α-cristobalite SiO2(101) with 4.9 single silanols per nm², O atom (in C2H6AlO3; bonded to O and C; accepting an H bond from O) of the adsorbed product of the step O-AlMe2* + O3 → O-AlMe(CH2-OOOH)* (earlier: AlMe3 monomer binds at O-H and loses Me as CH4), coverage 0.61 per nm² by r2SCAN ΔSCF on r2SCAN+rVV10 geometries (remark: its lab check passed, but had no case like this; the product may have lower forms) -> core-level O 1s binding energy (from the vacuum level of the adsorbate-free surface, calibrated to one measured line) 539.16 eV, core-level O 1s binding-energy shift (relative to the substrate's own line) 1.18 eV, initial-state part of the O 1s shift (relative to the substrate's own line) 1.59 eV, final-state (screening) part of the O 1s shift (relative to the substrate's own line) -0.41 eV
gas-phase reaction SiMe3(OSiH3) → SiMe3 + OSiH3 by CCSD(T)//PBE0-D3(BJ) (remark: not checked against measurements) -> bond dissociation enthalpy at 298 K 574.6 kJ/mol
Sc-doped wurtzite GaN with Sc on 33.3% of cation sites, film orientation (0001), +3% biaxial strain, Ga32Sc16N48 simulation cell, one quasi-random structure by r2SCAN+rVV10 (remark: not checked against measurements) -> electromechanical coupling kt² 24.6 %
amorphous In2O3, O atom (bonded to 4 In at 2.09 to 2.32 Å) (the lower in coupling of 2 such), defect-free, quenched sample 2 by HSE06 on r2SCAN geometries (remark: such values missed their lab check; a learned potential made the glass) -> quadrupole coupling C_Q of ¹⁷O -2.17 MHz
amorphous In-Zn-O with In:Zn = 1:5, O atom (neighbours Zn at 1.97 Å (which has 3 O), Zn at 1.97 Å (4 O), Zn at 2.11 Å (4 O), In at 2.15 Å (5 O); 3.37 Å from the defect) at an O vacancy (charge +1; the missing O was bonded to 1 In and 3 Zn; nearest metals Zn at 1.7 Å, Zn at 2.3 Å, Zn at 2.4 Å, In at 2.6 Å and Zn at 3.3 Å) by r²SCAN (remark: a learned potential made the glass; this form is never the stable one in HSE06) -> net s spin on the atom (in its PAW sphere) 0.006 electrons, net p spin on the atom (in its PAW sphere) 0.069 electrons
β-Ga2O3:Sb (C2/m) with [Sb] = 3.2×10²¹ cm⁻³ (8.33% of the Ga sites), periodically repeated neutral dopants, site with 6 O neighbors and point symmetry m, r2SCAN lattice constants of the pristine host, no SOC by LAK on r2SCAN geometries (remark: not checked against measurements) -> calculated mean energy of the Sb s level in the gap (above the valence band edge) 2.43 eV, calculated bottom of the Sb s level in the gap (above the valence band edge) 1.92 eV, calculated top of the Sb s level in the gap (above the valence band edge) 2.62 eV, filling of the Sb s level in the gap 100 %, share on Sb of the Sb s level in the gap 36 %
gas-phase oxidative addition of Si2H6 to Ru(CH2CHCHCH2)(CO)2 to form Ru(CH2CHCHCH2)(SiH3)2(CO)2 by PW6B95-D3(BJ)//ωB97X-D3(BJ) (remark: the same calculation in ωB97M-V missed its lab check on activation energies) -> activation enthalpy at 298 K (from separated reactants, singlet path) -26.7 kJ/mol
non-crystalline In–Ga–Zn oxide with [In]:[Ga]:[Zn] = 1:4:1, Ga atom (neighbours O at 1.90, 1.92, 1.94 and 2.07 Å; nearest metal Ga at 2.84 Å; 1.86 Å from the defect) with the most spin in its sphere at an O vacancy (charge +1; the missing O was bonded to 3 In and 1 Ga; nearest metals Ga at 1.9 Å, In at 2.3 Å, In at 2.6 Å, In at 2.6 Å and Ga at 3.2 Å) by r²SCAN (remark: not checked against measurements; a learned potential made the glass; this method's Ga and In couplings were 30 to 70% too small in two measured radicals; the isotropic part lacks core polarization; this form is never the stable one in HSE06) -> isotropic ⁶⁹Ga hyperfine coupling 1402 MHz, principal ⁶⁹Ga hyperfine value (smallest in size) 1362 MHz, principal ⁶⁹Ga hyperfine value (middle in size) 1364 MHz, principal ⁶⁹Ga hyperfine value (largest in size) 1481 MHz
the reaction CCHCHCO* → CCHCHC* + O* on Rh(111) by r2SCAN+rVV10//rev-vdW-DF2 (remark: not checked against measurements; the slab's lower magnetic state isn't used) -> reaction energy (each species adsorbed separately) -0.07 eV
the gas-phase ion-pair formation e⁻ + BaH2 → BaH⁺ + H⁻ + e⁻ by r2SCAN-D4//ωB97X-D3(BJ) (remark: not checked against measurements) -> thermochemical threshold energy at 0 K 6.46 eV
gaseous Sn(dmamp), name: (1-dimethylamino-2-methyl-2-propoxo)tin by B2GP-PLYP-D3(BJ)//ωB97X-D3(BJ) (remark: not checked against measurements) -> vertical ionization energy 5.38 eV, adiabatic ionization energy 5.24 eV, adiabatic electron affinity (the anion is rearranged) 0.34 eV, anion vertical detachment energy (the anion is rearranged) 1.03 eV
α-Al2O3, H_i–F_O complex, charge -1, spin 1/2, about C1 symmetry, nucleus: F with 2 Al at 1.82 to 1.95 Å and 1 H at 2.00 Å, part of the defect, 2.87 Å from the atom with the most spin by HSE06 (remark: this charge is never the stable one; in a test radical the isotropic part was over 25% off the all-electron value) -> isotropic ¹⁹F hyperfine coupling a 328 MHz, axial ¹⁹F hyperfine coupling b (A∥ = a + 2b) 88.0 MHz
V_O+NH near the interface of amorphous SiO2 on amorphous InGaZnO4, 0.8 Å into the a-InGaZnO4 from interface 1 by r²SCAN (remark: one site in one model; a lower structure may be missing; includes a wider rearrangement of the stack; not checked against measurements) -> binding energy (positive if bound) relative to a free NH radical (charge +2 before and after) 2.66 eV, binding energy (positive if bound) relative to a free NH radical (Fermi level at the VBM of amorphous InGaZnO4) 2.66 eV
dissociation of adsorbed Al(N(CH3)2)2(Cp) into adsorbed Al(N(CH3)2)2 and adsorbed Cp on Al/Rh-terminated RhAl(110) by harmonic transition-state theory on optB88-vdW//rev-vdW-DF2 (remark: the same calculation in rev-vdW-DF2 missed its lab check on barriers; an earlier saddle may be higher) -> log10 of the forward rate constant in s⁻¹ (200 °C) 13.0, log10 of the forward rate constant in s⁻¹ (300 °C) 13.1, log10 of the forward rate constant in s⁻¹ (400 °C) 13.1, log10 of the backward rate constant in s⁻¹ (300 °C, per site at unit coverages) 5.0, log10 of the reaction probability per collision from the gas (300 °C) 0.0
O vacancy with added H near the amorphous Al2O3/amorphous InGa3Zn2O8 interface, 1.2 Å into the a-Al2O3 from interface 1 by HSE06 (remark: one site in one model; a nearby site is lower; a lower state of another sort isn't counted; includes a wider rearrangement of the stack; a lower structure may be missing; not checked against measurements) -> binding energy (positive if bound) relative to interstitial H 4.1 Å into the amorphous Al2O3 (Fermi level at the CBM of amorphous InGa3Zn2O8) 0.31 eV
gas-phase ion-pair formation e⁻ + AlMe2(hfac) → AlMe(hfac)⁺ + CH3⁻ + e⁻, hfac: hexafluoroacetylacetonato by r2SCAN-D4//ωB97X-D3(BJ) (remark: not checked against measurements) -> thermochemical threshold energy at 0 K 9.54 eV